[LAK on r2SCAN geometries] low-density amorphous InGaZnO₄ (5.53 g/cm³), In atom (neighbours O at 2.11, 2.12, 2.13 and 2.26 Å; nearest metal In at 3.05 Å; 2.15 Å from the defect) with the most spin in its sphere at an O vacancy (charge +1; the missing O was bonded to 2 In and 1 Ga; nearest metals In at 1.9 Å, In at 2.2 Å, Ga at 2.9 Å, Ga at 3.2 Å and Zn at 3.2 Å) (remark: not checked against measurements; a learned potential made the glass; the isotropic part lacks core polarization; this form is never the stable one in HSE06): isotropic ¹¹⁵In hyperfine coupling = 2474 MHz, principal ¹¹⁵In hyperfine value (smallest in size) = 2401 MHz, principal ¹¹⁵In hyperfine value (middle in size) = 2405 MHz, principal ¹¹⁵In hyperfine value (largest in size) = 2615 MHz